InAlP2 [P-4m2], Hf on Al's site by r2SCAN with HSE06 band edges + a polaron self-interaction correction (remark: this method missed its lab check on levels) → zero phonon line (hole capture at charge 0) 1.66 eV, relaxation energy (hole capture at charge 0) 0.13 eV, emission width at 300 K (hole capture at charge 0) 0.19 eV
thermal ALD of MoSi2 on Mo/Si-terminated tetragonal MoSi2(110) from MoF5, then SiHCl3, then H2, doses: 10 Pa for 2 s then 100 Pa for 10 s then 100 Pa for 10 s, with 5 s purges by a mean-field microkinetic model on r2SCAN+rVV10//rev-vdW-DF2 (worse than guessing on published processes) (remark: this model missed its lab check; growth from the precursor alone may be false; some by-products' volatility is assumed; self-limited growth; the amount may depend on the film's assumed reach) → net Mo growth per cycle (400 °C) 4.2 atoms/nm², net Si growth per cycle (400 °C) 8.4 atoms/nm²